monoclinic hafnium oxide in P21/c, vacancy–La defect pair (V_O–La_Hf), O site with Hf coordination number 3 and average bond distance 2.08 Å, supercell moment 1 μB for charge 0, 0 μB for charge -1 | DD-r²SCAN (remark: such values missed their lab check) | vertical emission energy for radiative electron capture at charge state 0: 0.53 eV | optical ionization energy (vertical) for electron detrapping from charge -1: 2.44 eV